First-principles data

* N2WZn (space group P6_3/mmc): DFT-r2SCAN density 11.71 g/cm³, energy above competing phases 35 meV/atom, cohesive energy 5.17 eV/atom
* Ti6CN2 (space group P42/mnm): r²SCAN with the coupling to phonons Sommerfeld coefficient γ in r2SCAN, with any correction for spin-orbit coupling 13.89 mJ/(mol K²)
* CaRhSr2 (space group Cmcm): r²SCAN+rVV10 net moment 0.00 μB/atom
* (0001) MgZr2 surface (space group R-3m): r²SCAN+rVV10 surface energy 1.39 J/m2
* ordered Mg0.5Zn0.5S (space group Pna2_1), temperature: 300, bands: hse06, carriers: holes, doping: 19: AMSET without the carriers' screening of phonons (r²SCAN's bands fitted to HSE06's, with spin-orbit coupling) Seebeck coefficient with 10¹⁹ holes per cm³ at 300 K by AMSET 369 μV/K, peak power factor with holes at 300 K by AMSET 5.2 μW/(cm K²), peak power factor with holes at 300 K by AMSET along the best axis 5.5 μW/(cm K²), ratio of the best axis's peak power factor with holes at 300 K by AMSET to the worst axis's at that doping 1.1, peak figure of merit with holes at 300 K for an assumed lattice 0.12
* Ge2O6Zr (space group Pbcn): DFT-r2SCAN static permittivity 16.4
* LiNbO3-type ZnSnO3 (space group R3c), temperature: 300, mass of: Zn, mass: 24.3: Boltzmann equation in r²SCAN, with Zn's mass set to 24.3 mean lattice thermal conductivity at 300 K by the Boltzmann equation in r2SCAN, with one element's mass changed 9.62 W/(m K), lattice thermal conductivity in its best direction at 300 K by the Boltzmann equation in r2SCAN, with one element's mass changed 10.41 W/(m K), lattice thermal conductivity in its worst direction at 300 K by the Boltzmann equation in r2SCAN, with one element's mass changed 9.22 W/(m K), ratio of the best direction's lattice thermal conductivity to the worst's at 300 K by the Boltzmann equation in r2SCAN, with one element's mass changed 1.13, mean lattice thermal conductivity with one isotope of each element at 300 K by the Boltzmann equation in r2SCAN, with one element's mass changed 9.73 W/(m K), mean width of the phonons, as a share of their frequency, at 300 K by the Boltzmann equation in r2SCAN, with one element's mass changed 1.90 %
* VTcAl (space group I4mm): DFT-r2SCAN energy of formation -0.49 eV/atom
* As3CuGe2 (space group Cc): DFT-r2SCAN volume 22.0 Å³/atom
* Se2Ti (space group Fd-3m): Meep, on r²SCAN+rVV10 wire-grid extinction ratio at 365 nm 28.0 dB, wire-grid transmittance at 365 nm 66 %
* RuIr3 (space group I4/mmm): DFT-r2SCAN density 20.08 g/cm³, energy above competing phases 1 meV/atom, cohesive energy 6.93 eV/atom, states at Fermi level 0.83 per eV per atom
* (01-18) C2Nb2V surface (space group R-3m): DFT-r2SCAN surface energy 2.30 J/m2
* CaRh6Si3As (space group P-6m2): DFT-r2SCAN share of the positive part of the expansion at 300 K that modes with a negative Grüneisen parameter cancel, by r2SCAN 0.00 %, mean linear thermal expansion at 300 K in the full quasi-harmonic approximation by r2SCAN 9.1 10⁻⁶/K
* Na2Zn2Se3 (space group C2/c): DFT-HSE06 volume 23.7 Å³/atom
* Ag2O2Pb (space group C2/c): DFT-HSE06 theoretical least direct gap 2.65 eV
* BiMgRh (space group Cmcm): r²SCAN+rVV10 net moment 0.00 μB/atom
* (211) HfReTa surface (space group Imma): DFT-r2SCAN surface energy 3.08 J/m2
* ordered LaI1.5Cl1.5 (space group P-6): DFT-r2SCAN net moment 0.00 μB/atom
* Cs2Hg3I8 (space group Cm): r²SCAN+rVV10 (remark: without LO-TO splitting) top optical phonon 158 cm-1
* CaO6PrSbSr (space group P-1): DFT-HSE06 (remark: 4f levels left out) theoretical band gap 5.30 eV
* calcite LuBO3 (space group R-3c): r²SCANh electronic permittivity 3.15, lowest optical vibration at Γ 106 cm⁻¹, highest vibration at Γ, with the longitudinal shift 1396 cm⁻¹
* K2O3Zr (space group Pnma): G0W0 with the Bethe-Salpeter equation (from r²SCAN) theoretical optical gap by G0W0 and the Bethe-Salpeter equation 5.21 eV, energy of the lowest direct exciton by G0W0 and the Bethe-Salpeter equation 5.22 eV, theoretical binding energy of the exciton that the optical gap counts 0.88 eV
* As2BaNb2O11 (space group R-3c), temperature: 100: DFT-r2SCAN lattice thermal conductivity along c at 100 K by the Boltzmann equation in r2SCAN 2.01 W/(m K)
* ordered Ba0.5Ca0.5TiO3 (space group Amm2): DFT-r2SCAN net moment 0.00 μB/atom
* Nb3O6Zr (space group R-3): DFT-r2SCAN volume 14.1 Å³/atom
* MgSb2 (space group Immm): r²SCAN+rVV10 density 5.73 g/cm³, energy above competing phases 140 meV/atom, cohesive energy 2.60 eV/atom, states at Fermi level 0.37 per eV per atom
* CsIn5S8 (space group C2/m), (201) surface: DFT-r2SCAN ionization energy 5.34 eV
* (131) CaCd2Cu surface (space group Cmcm): DFT-r2SCAN work function 3.52 eV
* ordered Ga1.75Al0.25O3 (space group P-1): DFT-r2SCAN net moment 0.00 μB/atom
* TiV2O4 (space group C2/m), temperature: 300: Boltzmann equation in PET-OMat, on a structure that the potential relaxed and DFT didn't (remark: without scattering by spins) lattice thermal conductivity along b at 300 K by the Boltzmann equation in a learned potential 9.85 W/(m K), lattice thermal conductivity along c at 300 K by the Boltzmann equation in a learned potential 7.71 W/(m K)
* La5SbTe4 (space group R-3m), element: Te: r²SCAN+rVV10, harmonic root-mean-square displacement of Te along one axis at 298 K by r2SCAN with dispersion forces 0.0978 Å
* BCo5Si2 (space group I4/mcm): DFT-r2SCAN density 7.56 g/cm³, energy above competing phases 27 meV/atom, cohesive energy 5.19 eV/atom, states at Fermi level 0.46 per eV per atom